First-principles data

## FeCo [P-3m1]
PBEsol+DMFT results
largest long-lived d-shell local moment in the paramagnetic state: 2.194 Bohr magnetons
largest instantaneous d-shell moment m_inst: 2.553 Bohr magnetons

## Cs2NaMnClF5 [I4mm]
PBEsol+DMFT results
largest long-lived d-shell local moment in the paramagnetic state: 3.912 Bohr magnetons
largest instantaneous d-shell moment m_inst: 3.960 Bohr magnetons

## μ-Fe7Nb6 [R-3m]
PBEsol+DMFT results
largest long-lived d-shell local moment in the paramagnetic state: 0.932 Bohr magnetons
largest instantaneous d-shell moment m_inst: 2.036 Bohr magnetons
quasiparticle mass renormalization: 1.944

## WVO5 [C2/c]
PBEsol+DMFT results
largest long-lived d-shell local moment in the paramagnetic state: 0.260 Bohr magnetons
largest instantaneous d-shell moment m_inst: 1.524 Bohr magnetons
quasiparticle mass renormalization: 1.181

## CuFe [P4/mmm]
PBEsol+DMFT results
largest long-lived d-shell local moment in the paramagnetic state: 2.080 Bohr magnetons
largest instantaneous d-shell moment m_inst: 2.475 Bohr magnetons

## Ga5AuCo4 [P4/mmm]
PBEsol+DMFT results
largest long-lived d-shell local moment in the paramagnetic state: 0.288 Bohr magnetons
largest instantaneous d-shell moment m_inst: 1.377 Bohr magnetons
quasiparticle mass renormalization: 1.492

## Sr2PtCoSi2 [P-4m2]
PBEsol+DMFT results
largest long-lived d-shell local moment in the paramagnetic state: 0.224 Bohr magnetons
largest instantaneous d-shell moment m_inst: 1.387 Bohr magnetons
quasiparticle mass renormalization: 1.185

## NiTa3 [Cmmm], external pressure of 8 GPa
PBEsol+DMFT results
largest long-lived d-shell local moment in the paramagnetic state: 0.071 Bohr magnetons
largest instantaneous d-shell moment m_inst: 1.047 Bohr magnetons
quasiparticle mass renormalization: 1.069

## Fe2WCSn [P4/mmm], -1% biaxial strain in the (001) plane
PBEsol+DMFT results
largest long-lived d-shell local moment in the paramagnetic state: 1.305 Bohr magnetons
largest instantaneous d-shell moment m_inst: 2.038 Bohr magnetons
quasiparticle mass renormalization: 3.518

## Co3Si [Pm-3m]
PBEsol+DMFT results
largest long-lived d-shell local moment in the paramagnetic state: 0.474 Bohr magnetons
largest instantaneous d-shell moment m_inst: 1.497 Bohr magnetons
quasiparticle mass renormalization: 1.831

## B2 CoSi, -0.8% uniaxial strain parallel to [001]
PBEsol+DMFT results
largest long-lived d-shell local moment in the paramagnetic state: 0.263 Bohr magnetons
largest instantaneous d-shell moment m_inst: 1.314 Bohr magnetons
quasiparticle mass renormalization: 1.455

## Ta3NiO8 [Cm]
PBEsol+DMFT results
largest long-lived d-shell local moment in the paramagnetic state: 1.883 Bohr magnetons
largest instantaneous d-shell moment m_inst: 1.921 Bohr magnetons

## PtCoMnMg [P-42m], (100) biaxial strain, ε = -1%
PBEsol+DMFT results
largest long-lived d-shell local moment in the paramagnetic state: 3.690 Bohr magnetons
largest instantaneous d-shell moment m_inst: 3.817 Bohr magnetons

## Ga2AuRh4Fe [P4/mmm], (001) biaxial strain, ε = +3%
PBEsol+DMFT results
largest long-lived d-shell local moment in the paramagnetic state: 2.963 Bohr magnetons
largest instantaneous d-shell moment m_inst: 3.102 Bohr magnetons

## Ti3Te4 [R-3]
PBEsol+DMFT results
largest long-lived d-shell local moment in the paramagnetic state: 0.295 Bohr magnetons
largest instantaneous d-shell moment m_inst: 1.625 Bohr magnetons
quasiparticle mass renormalization: 1.284

## CrLiCs2H6 [P-3m1], in the unit cell of Rb2LiCrH6
PBEsol+DMFT results
largest long-lived d-shell local moment in the paramagnetic state: 3.273 Bohr magnetons
largest instantaneous d-shell moment m_inst: 3.453 Bohr magnetons

## NiFe3N4 [P-43m]
PBEsol+DMFT results
largest long-lived d-shell local moment in the paramagnetic state: 0.291 Bohr magnetons
largest instantaneous d-shell moment m_inst: 1.899 Bohr magnetons
quasiparticle mass renormalization: 1.446

## Mn2Ir3Zn [P4/mmm]
PBEsol+DMFT results
remark: not the ground state
largest long-lived d-shell local moment in the paramagnetic state: 1.242 Bohr magnetons
largest instantaneous d-shell moment m_inst: 2.378 Bohr magnetons
quasiparticle mass renormalization: 2.200

## HfCrCN [Imma]
PBEsol+DMFT results
largest long-lived d-shell local moment in the paramagnetic state: 2.556 Bohr magnetons
largest instantaneous d-shell moment m_inst: 2.930 Bohr magnetons

## Ga4Co5Fe [P4/mmm], +1.6% equibiaxial strain in (100), other strain components zero
PBEsol+DMFT results
largest long-lived d-shell local moment in the paramagnetic state: 2.555 Bohr magnetons
largest instantaneous d-shell moment m_inst: 2.770 Bohr magnetons

## Sn2Co3 [P4/mmm], in the unit cell of Co3Ga2
PBEsol+DMFT results
largest long-lived d-shell local moment in the paramagnetic state: 1.086 Bohr magnetons
largest instantaneous d-shell moment m_inst: 1.614 Bohr magnetons
quasiparticle mass renormalization: 2.480

## Mg7CuO8 [R-3m], at 15 GPa
PBEsol+DMFT results
largest long-lived d-shell local moment in the paramagnetic state: 0.918 Bohr magnetons
largest instantaneous d-shell moment m_inst: 0.958 Bohr magnetons

## CrLi2NaF6 [R-3], in the unit cell of NaLi2MoF6
PBEsol+DMFT results
largest long-lived d-shell local moment in the paramagnetic state: 2.942 Bohr magnetons
largest instantaneous d-shell moment m_inst: 3.022 Bohr magnetons

## Zn3CoCa [Pm-3m], external pressure of 15 GPa
PBEsol+DMFT results
largest long-lived d-shell local moment in the paramagnetic state: 0.077 Bohr magnetons
largest instantaneous d-shell moment m_inst: 1.198 Bohr magnetons
quasiparticle mass renormalization: 1.114